[GGA-PBEsol] CuPt-ordered Ga2AsSb (space group R3m), Sn_Sb, 25% Sn doping: electronic density of states near the Fermi level (within about 0.4 eV) = 0.161 states/eV per atom
[PW91] niobium metal (Nb) (space group Im-3m), N_i (q = 0), supercell size: 32 atoms: electronic density of states near the Fermi level (within about 0.4 eV) = 1.167 states/eV per atom